| Formula | Symmetry | System | Theory | Remark | Result |
|---|---|---|---|---|---|
| titanium disilicide | Cmcm | C49-type, a < c < b, sheared along [100] on (010), with the other five stress components relaxed | r2SCAN meta-GGA | - | lowest vibrational frequency of a small supercell strained 14% in shear (rigid translations removed, imaginary shown as negative) 4.26 THz; lowest vibrational frequency of a small supercell strained 17.5% in shear (rigid translations removed, imaginary shown as negative) 3.40 THz |
| a-GaZnO (Ga:Zn = 2:1) | - | O atom (bonded to 2 Ga and 1 Zn; 2.67 Å from the defect) at an O vacancy holding one H (charge +1; as H on metal; the missing O was bonded to 2 Ga and 1 Zn; nearest metals Ga at 2.1 Å, Zn at 2.4 Å, Ga at 2.5 Å, Ga at 2.6 Å and Zn at 3.2 Å) | r2SCAN meta-GGA | such values missed their lab check; a learned potential made the glass | ¹⁷O C_Q 5.09 MHz; asymmetry parameter η of the electric field gradient tensor 0.20 |
| OH-terminated m-ZrO2(-111) (4.5 bridging OH nm⁻²) | - | O atom (bonded to C and Si, and to Zr of the surface) of intact adsorbed SiMe3(OMe), at a coverage of 0.75/nm² | HSE06 ΔSCF on r2SCAN+rVV10 geometries | not checked against measurements; a bond of the surface opens | core-level O 1s binding-energy shift (relative to O bonded to C and Si in gaseous SiMe3(OMe)) -0.05 eV |
| α-cristobalite SiO2(101) with a single-silanol density of 4.9 nm⁻² | - | band of the antisymmetric Mo-C stretch of C bonded to Mo and O (mixed with the skeletal bend at C bonded to Mo and O; skeletal bend at Mo bonded to five C and O; 3 modes per cell) at the reacting site after the step Mo(CO)6 → Mo(CO)5* + CO, A_cell = 1.6 nm² | DFT (PBEsol) | not checked against measurements; the product may have lower forms; less sure, as it couples to atoms that were held | IR intensity per cell with the field normal to the surface 13 km/mol |
| CH3O adsorbate on Ru(0001) precovered with acetylacetonate (acac) at an areal density of 2.5 nm⁻² | - | 1.59 nm² cell, acac: acetylacetonate | rev-vdW-DF2 | this method missed its lab check on clean surfaces; the clean surface's cell may differ in width | weakening of adsorption relative to the clean surface (positive if weaker) 0.16 eV |
| gas-phase dissociation Zr(NH2)3(NMe2) → Zr(NH2)2(NMe2) + NH2 | - | - | CCSD(T)//ωB97X-D3(BJ) | not checked against measurements | BDE(0 K) 4.23 eV |
| second intermediate in the aqueous cleavage of the B-O bond of B(OH)2-OSi(OH)3 (a cluster model of borosilicate glass) by HF | - | no further explicit waters, etchant at 1 mol/L, associative path; at this point: adduct | B3LYP-D4/C-PCM | - | B-O bond distance (bond to the leaving group) 1.430 angstrom; length of the new B-F bond 1.407 angstrom; angle between the newly bound group and the leaving group at the reaction center 113 deg |
| Al(CH3CH(CH2)CH3)(acac) adsorbed on Al/Ru-terminated RuAl(110) | - | acac: acetylacetonate | rev-vdW-DF2 | - | net Bader charge of the adsorbate -0.48 e; ΔΦ upon adsorption (1 adsorbate per 1.77 nm²) -0.62 eV; highest-frequency harmonic mode of the adsorbate 3063 cm-1 |
| α-Al2O3 | R-3c | Si on Al's site next to Zr on Al's site, charge +1, spin 1/2, about C1 symmetry, nucleus: Zr with 6 O at 1.99 to 2.19 Å, part of the defect and with the most spin | HSE06 hybrid DFT | this charge is never the stable one | net unpaired spin inside the atomic Voronoi polyhedron 0.686 electrons; s-orbital spin population in the atom's PAW sphere 0.056 electrons; local p-channel spin population (PAW-sphere projection) -0.002 electrons; Nd↑ − Nd↓ in the atom's PAW sphere 0.545 electrons; f component of the site's PAW-sphere spin magnetisation 0.001 electrons |
| slab of Pca2_1 ZrO2(001) in contact on both sides with the Si face of short-circuited WSi2(001) electrodes | - | 8 cation planes thick, tetragonal WSi2 strained to fit the film, abrupt single-domain model, polarization counted from cubic fluorite, polarized from bottom to top, with one O moved from the film's outermost layer into the electrode at the top interface, one per 53 Å², neutral cell, planes counted from the interface that the polarization points away from | r2SCAN+rVV10 | not checked against measurements | band shift ΔE in cation layer 7 (defective minus pristine, Fermi levels aligned) -0.67 eV; band shift ΔE in cation layer 8 (defective minus pristine, Fermi levels aligned) -0.36 eV |
| clean (10-10) surface of β-Si3N4 | - | surface Si atom (bonded to 3 N, and to O of the adsorbate; 0.2 Å above the adsorbate-free surface's top heavy atom) beside intact adsorbed MeOH, at a coverage of 0.76/nm² | PBEsol ΔSCF on r2SCAN+rVV10 geometries | its lab check passed, but had no case like this | Si 2p3/2 core ionization energy (relative to the vacuum level of the surface with no adsorbate, calibrated using one experimental peak) 108.27 eV; silicon 2p3/2 core-electron binding energy shift (ΔCEBE) from the same level in the substrate 1.00 eV |
| hexagonal gallium mononitride | - | manganese incorporated on the gallium sublattice next to a nitrogen self-interstitial (Mn_Ga–N_i), charge 0, spin 5/2, about C1 symmetry, nucleus: Mn with 5 N at 1.89 to 2.07 Å, part of the defect and with the most spin | r2SCAN on HSE06 geometries | a state with opposed spins is lower; not HSE06's ground state | net unpaired spin inside the atomic Voronoi polyhedron 3.760 electrons |
| gaseous CH2NMe2 | - | name: dimethylaminomethyl radical | G0W0@ωB97X-D3(BJ)//ωB97X-D3(BJ) | not checked against measurements | binding energy of occupied level 13, counted from the highest, with levels of like energy grouped 22.7 eV; binding energy of occupied level 14, counted from the highest, with levels of like energy grouped 23.4 eV; binding energy of occupied level 15, counted from the highest, with levels of like energy grouped 29.0 eV |
| gaseous BCl2(NiPr2) | - | name: dichloro(diisopropylamino)borane | B2GP-PLYP-D3(BJ)//ωB97X-D3(BJ) | - | vertical ionization potential 9.19 eV |
| iridium monosilicide | Pnma | freestanding 1.88 nm (001) film, 24 atomic planes, both surfaces ending in Si 0.89 Å above the adjacent Ir plane as cut, current in the [010] direction at 300 K, from atomic-sphere projections | r2SCAN meta-GGA | - | ballistic conductance projected onto layer 1 from the top (Si), normalised to the total 1.9 %; ballistic conductance projected onto layer 2 from the top (Ir), normalised to the total 6.3 %; ballistic conductance projected onto layer 3 from the top (Ir), normalised to the total 11.7 %; ballistic conductance projected onto layer 4 from the top (Si), normalised to the total 1.0 %; ballistic conductance projected onto layer 5 from the top (Si), normalised to the total 0.8 %; ballistic conductance projected onto layer 6 from the top (Ir), normalised to the total 6.0 % |
| amorphous In-Ga-Zn-O (In:Ga:Zn = 2:3:1) | - | O atom (bonded to 2 In and 2 Ga; to 1 In and 2 Ga without the defect; 3.60 Å from the defect) at interstitial H (charge +1; as a hydroxyl; nearest metals Ga at 2.5 Å, Ga at 2.6 Å, Ga at 2.6 Å, Zn at 2.7 Å and In at 2.8 Å) | r2SCAN meta-GGA | such values missed their lab check; a learned potential made the glass; the sign means little, as η is near 1 | ¹⁷O C_Q 2.70 MHz; asymmetry parameter η of the electric field gradient tensor 0.95 |
| wurtzite aluminium nitride | - | germanium incorporated on the aluminum sublattice next to magnesium incorporated on the aluminum sublattice (Ge_Al–Mg_Al), charge +1, spin 1/2, about Cs symmetry, nucleus: Al with 4 N at 1.89 Å, 2.86 Å from the atom with the most spin | HSE06 hybrid DFT | the isotropic part lacks core polarization | aluminum-27 A-tensor principal value closest to zero 8.76 MHz; aluminum-27 A-tensor principal value ranked second by magnitude 8.76 MHz; aluminum-27 A-tensor principal value with the largest magnitude 10.0 MHz |
| the reaction HCOOH* → HCO* + OH* on Mo(321) precovered with 10.8 F per nm² | - | 1.11 nm² cell | harmonic transition-state theory on r2SCAN+rVV10//rev-vdW-DF2 | the same calculation in rev-vdW-DF2 missed its lab check on clean surfaces' barriers; the layer rearranges into a higher form than its reference, and a lower one may exist | log10 kb (s⁻¹ per site, unit coverages) at 300 °C -0.3 |
| normal Al–O bond near the Al2O3/In0.5Ga0.5As interface on the As-terminated (001) face | - | 1.0 Å into the amorphous Al2O3 from interface 1, the upper As-terminated (001) face of In0.5Ga0.5As against Al2O3, total charge 0, reaction: Al-O + NH3 → Al-NH2 + H-O | HISS | one path at one site in one model; the bonds that change differ from those named; an end point may not be fully relaxed; the products have a lower arrangement; not checked against measurements | reverse barrier 0.36 eV; reaction energy ΔEr (EFS − EIS) 2.64 eV |
| O-terminated TiN(111) (O in all next-layer N positions) with H on one O in three | - | reaction O-H* + InMe3 → O-InMe2* + CH4 (first ligand exchange), lateral cell area of 0.93 nm² | RPBE//r2SCAN+rVV10 | not checked against measurements | E_ads of the unreacted molecule (negative = bound) 0.01 eV; E_rxn (separated products vs. separated reactants) -1.12 eV; reaction energy excluding product desorption (separated reactants to adsorbed products) -0.98 eV; desorption energy of the gaseous product -0.15 eV |
| 1L WSe2 covered by amorphous HfO2 | - | Hf atom (bonded to 1 H at 1.87 Å and 6 O at 2.03 to 2.51 Å; bonded to the added H; 2.7 Å into the amorphous HfO2 from the interface) at interstitial H (charge -1; 1.2 Å into the amorphous HfO2 from the interface) in a stack | r2SCAN ΔSCF on HSE06+D3(BJ) geometries | atoms' shifts narrowly missed their lab check; one small model of the interface; the frozen core made Hf's shifts 21% too large in test molecules | Hf 4f CLS vs. the same atom with the defect absent -1.00 eV |
| interstitial H near the interface of GeO2 on Ge(111) | - | 5.8 Å into the amorphous GeO2 from interface 1, bonded to 1 O at charge +1, bonded to 1 O at charge -1 | TASK | one site in one model; shallow levels aren't counted; includes a wider rearrangement of the stack; the H stays a proton, with its electrons on the stack's own atoms; its depth differs with its charge | thermodynamically stable charge state with the Fermi level at the Ge valence band maximum 1 e; q(EF = EC), Ge -1 e |
| amorphous In-Ga-Zn oxide (In:Ga:Zn = 2:1:2) | - | O atom (neighbours Zn at 1.86 Å (which has 4 O), Zn at 1.92 Å (4 O), In at 1.99 Å (4 O); 2.61 Å from the defect) at interstitial H (charge -1; as H on metal; nearest metals Zn at 1.7 Å, Zn at 1.8 Å, In at 3.0 Å, Ga at 3.0 Å and In at 3.2 Å) | HSE06 on r2SCAN geometries | such values missed their lab check; a learned potential made the glass; usually not the lowest form at this charge | ¹⁷O C_Q 6.09 MHz; asymmetry parameter η of the electric field gradient tensor 0.55 |
| a-InZnO (In:Zn = 1:3) | - | O atom (bonded to 2 In and 2 Zn; 3.60 Å from the defect) at an O vacancy with one H 2.1 Å away (charge -1; as H on metal; the missing O was bonded to 2 In and 2 Zn; the metals nearest to the vacant site are Zn at 1.7 Å, In at 2.0 Å, Zn at 2.3 Å, In at 2.6 Å and Zn at 2.6 Å) | r2SCAN meta-GGA | not checked against measurements; a learned potential made the glass; it may ionize in a larger cell; metals trap two of the electrons, and in HSE06 such forms are almost never as stable as charge +1; without the cell's charged background, about 0.2 eV higher per unit of positive charge; with the core hole its sign may differ | O 1s binding energy shift in the initial-state approximation, relative to the O mean in the pristine film 0.17 eV; defect-induced initial-state shift in the O 1s binding energy of the same atom 0.19 eV |
| ferroelectric orthorhombic hafnium(IV) oxide | - | strontium incorporated on the hafnium sublattice next to an oxygen vacancy (Sr_Hf–V_O), charge +1, spin 1/2, on the O site with 3 Hf at a mean 2.10 Å, about C1 symmetry, nucleus: O with 3 Hf at 2.07 to 2.81 Å, 1 O at 2.19 Å and 1 Sr at 2.67 Å, with the most spin | r2SCAN on HSE06 geometries | this charge is never the stable one; the electron may be partly the host's own | oxygen-17 quadrupole coupling constant (QCC) -8.07 MHz; net unpaired spin inside the atomic Voronoi polyhedron 0.485 electrons |
| zinc-blende ZnSe | F-43m | Si on Zn's site, charge +2, no free-carrier scattering, 1e20 defects/cm³, 300 K, relaxation-time approximation | r2SCAN + T-matrix and Boltzmann transport | this method missed its lab check on dopants that give free carriers; the defect's scattering is probably a little low | frequency up to which the spectral thermal conductivity integrates to 50% of κ_lat 1.2 THz; MFP at the 50% point of the phonon thermal conductivity accumulation function 180 nm |
| amorphous In-Ga-Zn oxide (In:Ga:Zn = 3:1:1) | - | O atom (bonded to 3 In and 1 Zn; 3.01 Å from the defect) at an O vacancy with one H 2.7 Å away (charge -1; as H on metal; the missing O was bonded to 4 In; the metals nearest to the vacant site are In at 1.9 Å, In at 2.3 Å, In at 2.6 Å, In at 2.7 Å and In at 2.8 Å) | r2SCAN meta-GGA | such values missed their lab check; a learned potential made the glass; it may ionize in a larger cell; metals trap two of the electrons, and in HSE06 such forms are almost never as stable as charge +1; the sign means little, as η is near 1 | ¹⁷O C_Q 2.57 MHz; asymmetry parameter η of the electric field gradient tensor 0.92 |
| quartz-type germanium(IV) oxide | - | oxygen vacancy next to a hydrogen interstitial defect (V_O–H_i), charge -1, C2 symmetry, local vibrational mode: the 2nd highest of 4, a bend or wag of H across its bond to O | r2SCAN meta-GGA | the structure may be metastable in r2SCAN | KE(defect H)/KE(mode) 0.93; normalized kinetic energy distribution (KED) weight in the mode for a neighboring O atom 0.97 Å away from the defect's H 0.03; angle of the mode eigenvector to the crystallographic c axis at the defect's hydrogen atom 59 deg |
| clean Nb(110) surface after uptake of 26.1 F atoms/nm² | - | reaction 1/2 F2(g) → F(surface), A = 0.92 nm² per surface cell | rev-vdW-DF2//r2SCAN+rVV10 | r2SCAN+rVV10 missed its lab check; a rebuilt layer, which a real surface needn't reach | average reaction energy from zero to this coverage -4.18 eV; mean energy of reaction for raising the coverage from 19.5 per nm² to this value -3.71 eV |
| amorphous In-Zn oxide (In:Zn = 2:1) | - | O atom (bonded to 4 In; 3.00 Å from the defect) at interstitial H (charge -1; as H on metal; nearest metals Zn at 2.0 Å, In at 2.0 Å, Zn at 2.0 Å, Zn at 2.3 Å and Zn at 3.1 Å) | LAK on r2SCAN geometries | such values missed their lab check; a learned potential made the glass; it may ionize in a larger cell; usually not the lowest form at this charge | ¹⁷O C_Q 1.92 MHz |
| diantimony tritelluride | - | Te knock-on, tetradymite structure, recoil atom with 6 Sb bonds, 140-atom supercell at 0 K, r2SCAN+rVV10 equilibrium lattice, kicked along [0.66 -1 0.34 -0.02], 48° off the nearest bond, line of flight 0.9 Å from the Te atom 4.2 Å ahead | r2SCAN molecular dynamics | not checked against measurements; from the kinematics of one head-on collision with a free atom | minimum incident H ion energy to transfer the threshold displacement energy (any surviving defect) 482 eV; minimum incident He ion energy to transfer the threshold displacement energy (any surviving defect) 127 eV; minimum incident B ion energy to transfer the threshold displacement energy (any surviving defect) 52.1 eV; minimum incident F ion energy to transfer the threshold displacement energy (any surviving defect) 33.2 eV; minimum incident Ar ion energy to transfer the threshold displacement energy (any surviving defect) 20.7 eV; minimum incident As ion energy to transfer the threshold displacement energy (any surviving defect) 16.1 eV |
| amorphous In-Ga-Zn-O (In:Ga:Zn = 1:2:1) | - | O atom (of a hydroxyl; neighbours Ga at 1.85 Å (which has 4 O), Zn at 2.10 Å (4 O), Zn at 2.23 Å (3 O); H at 1.017 Å; 1.02 Å from the defect) at interstitial H (charge -1; as a hydroxyl; nearest metals Ga at 2.2 Å, Zn at 2.4 Å, Zn at 2.5 Å, Ga at 2.5 Å and Zn at 2.6 Å) | LAK on r2SCAN geometries | such values missed their lab check; a learned potential made the glass; metals trap two of the electrons, and in HSE06 such forms are almost never as stable as charge +1; includes a lasting rearrangement of the glass | ¹⁷O C_Q 4.63 MHz; asymmetry parameter η of the electric field gradient tensor 0.86 |